{"compound": "tetragonal Ca5Ni2Sb", "space_group": "I4/mcm", "system": "(112) slab, no spin", "method": "DFT (r2SCAN)", "γ_surf [J/m²]": 0.7}
{"compound": "rhombohedral Sm2Rh3Zn", "space_group": "R-3m", "system": "(10-11) slab", "method": "DFT (r2SCAN)", "γ_surf [J/m²]": 1.6}
{"compound": "orthorhombic GdMnO3", "method": "hybrid DFT (HSE06)", "theoretical direct band gap [eV]": 1.80}
{"compound": "tetragonal SnO", "method": "the RPA on parting layers (on PBEsol's orbitals, with r²SCAN+rVV10's spacing and relaxation)", "exfoliation energy in the random phase approximation [meV/Å^2]": 22.5}
{"compound": "rhombohedral Ba2BiIrO6", "space_group": "R-3", "method": "r²SCAN+rVV10", "V/N [A^3/atom]": 15}
{"compound": "triclinic CuIn3Se5", "space_group": "P1", "method": "hybrid DFT (HSE06)", "enthalpy of formation [eV atom⁻¹]": -0.6}
{"compound": "spiroffite (Mn2Te3O8)", "method": "r²SCAN+U", "magnetization M [μB per atom]": 0.0}
{"compound": "orthorhombic Pr3Pd4Ge4", "space_group": "Immm", "method": "DFT (r2SCAN)", "rigidity modulus [GPa]": 55, "elastic modulus [GPa]": 141}
{"compound": "cubic Ho2Ge2O7", "method": "DFT (r2SCAN)", "rigidity modulus [GPa]": 128, "elastic modulus [GPa]": 323}
{"compound": "Bi5Ir2O12", "space_group": "C2/m", "system": "(20-1) surface", "method": "DFT (r2SCAN)", "γ_surf [J/m²]": 0.4}
{"compound": "beta-CdP2", "system": "Ge substituting for P (Ge_P)", "method": "the study of a defect (r²SCAN, against HSE06's band edges)", "formation energy of the defect with the Fermi level at mid-gap, under growth conditions that favour it [eV]": 0.75}
{"compound": "orthorhombic CaCl2", "space_group": "Pnnm", "method": "hybrid DFT (HSE06)", "theoretical direct band gap [eV]": 7.03, "expt.": "band gap 10.5 eV (single crystal, XPS and quantum yield)"}